Bi$_{3}$Ba$_{5}$F (I4/mcm); r2SCAN+rVV10; nearest-neighbour Ba–F distance: 2.63 Å; nearest-neighbour Ba–Bi distance: 3.46 Å
potassium hexafluorohafnate (Fm-3m); DFT (r2SCAN); average Bader volume of K: 20.4 Å^3; average Bader volume of Hf: 9.5 Å^3; average Bader volume of F: 17.1 Å^3
AlAgLa (C2/m); DFT (r2SCAN); La 5d partial density of states at the Fermi level per eV per La atom: 1.02; La 4f partial density of states at the Fermi level per eV per La atom: 0.092; Ag 4d partial density of states at the Fermi level per eV per Ag atom: 0.064; Al 3p partial density of states at the Fermi level per eV per Al atom: 0.55
Zn$_{2}$Pt$_{3}$Sr (P6/mmm); DFT (r2SCAN); shear modulus: 64.8 GPa; Young's modulus E: 168 GPa; Poisson's ratio ν: 0.29; volumetric mass density: 12.3 g/cm3; bulk modulus (K): 134 GPa; universal anisotropy index (5G_V/G$_{R}$ + K$_{V}$/K$_{R}$ − 6): 0.04
CrGa$_{3}$Mg$_{2}$S$_{8}$ (R-3m); DFT (r2SCAN); principal EFG component V$_{zz}$ at the Mg site: 0.026 ×10²¹ V/m²; magnesium electric field gradient (EFG) asymmetry parameter: 0.00; Mg quadrupolar coupling magnitude: 0.127 MHz; highest ν$_{NQR}$(Mg): 0.038 MHz; principal EFG component V$_{zz}$ at the Ga site: -0.93 ×10²¹ V/m²; gallium electric field gradient (EFG) asymmetry parameter: 0.45
PuNpTe$_{6}$ (Amm2); r2SCAN+rVV10; absolute value of the spin moment μ$_{S}$ at the Np site (SOC included): 3.65 μB; absolute value of the spin moment μ$_{S}$ at the Pu site (SOC included): 4.76 μB; spin contribution to the total magnetic moment with SOC: 8.42 μB per formula unit
CsRbGeBr4 (I4mm); r2SCAN+rVV10; conduction-band effective mass: 0.25 m_0
Au$_{6}$AgCa$_{3}$Ge$_{4}$ (Imm2); DFT (r2SCAN); V/N: 20 Å³/atom